First-principles data

rev-vdW-DF2 predicts that an ordered monolayer of the phosphonic acid C11H25O4P (R-PO(OH)2 → RPO3H* + H*, R = 11-hydroxyundecyl, H* on a surface anion) on clean monoclinic HfO2(001) (Γ = 3.79 molecules nm⁻², 1/cell) (remark: not checked against measurements; includes a rearrangement of the surface) has a reaction energy per molecule (from the uncoated surface and the gas, negative if favourable) of -4.36 eV and a reaction energy per area (from the uncoated surface and the gas, negative if favourable) of -16.5 eV/nm².
r²SCAN+rVV10 on rev-vdW-DF2 geometries predicts that an ordered monolayer of the thiol C2H6S (R-SH → RS* + ½ H2, R = ethyl) on (111) face of bare copper (Γ = 5.21 molecules nm⁻², 2/cell) (remark: not checked against measurements; without the metal adatoms that real thiolates bind) has a reaction energy per molecule (from the uncoated surface and the gas, negative if favourable) of -1.40 eV.
BEEF-vdW on rev-vdW-DF2 geometries predicts that an ordered monolayer of the aminosilane C6H17NSi (O-H* + R-SiMe2(NMe2) → O-SiMe2R* + HNMe2, R = ethyl) on hydroxylated α-Al2O3(0001), with 15.3 bridging OH per nm² (3.41 molecules per nm², 2 per cell) (remark: not checked against measurements) has a reaction energy per molecule (from the uncoated surface and the gas, negative if favourable) of 0.76 eV.
rev-vdW-DF2 gives an ordered monolayer of the carboxylic acid C3H6O2 (R-COOH → RCOO* + ½ H2, R = ethyl) on (110) face of bare tungsten (Γ = 4.04 molecules nm⁻², 2/cell) (remark: not checked against measurements) a reaction energy per molecule (from the uncoated surface and the gas, negative if favourable) of -2.25 eV, a reaction energy per area (from the uncoated surface and the gas, negative if favourable) of -9.1 eV/nm² and a work function of the uncoated surface of 5.08 eV.